isolated neutral Be–W atom pair, spin-polarized (unrestricted), lowest state found by scalar-relativistic MP2 (remark: unlike r2SCAN's) → N_α − N_β at R = 0.25 Å 2, N_α − N_β at R = 0.3 Å 2, N_α − N_β at R = 0.35 Å 2, N_α − N_β at R = 1.6 Å 0.00